Computed values

W self-diffusion along the coincidence interface of W(110) with Al-terminated α-Al2O3(0001), 11:4 surface unit cells, twist angle 7.1°, in-plane strain in Al2O3 of 3% and -3.4% by RPBE (remark: the same calculation in r2SCAN missed its lab check; an idealized interface; the cell's two interfaces act on each other across the thin layer) => VFE of W 1.09 eV